Simulation summary

Formula, Symmetry, System, Theory, Formation energy [eV]
lanthanum copper oxytelluride, #129, "neutral O vacancy (V_O), 32-atom cell, from the pure elements", PBE, 6.24